First-principles data

At the HSE06 hybrid DFT level, yttrium-site manganese in Al<sub>3</sub>YN<sub>4</sub> in Cm (chemically ordered alloy) shows a distance from the Mn atom to its nearest neighbour, N (charge +2) of 1.75 Å, a displacement of the Mn atom from the lattice site (charge +2) of 0.02 Å, a distance from the Mn atom to its nearest neighbour, N (charge +1) of 1.84 Å, a displacement of the Mn atom from the lattice site (charge +1) of 0.02 Å, a distance from the Mn atom to its nearest neighbour, N (charge 0) of 1.88 Å and a displacement of the Mn atom from the lattice site (charge 0) of 0.04 Å.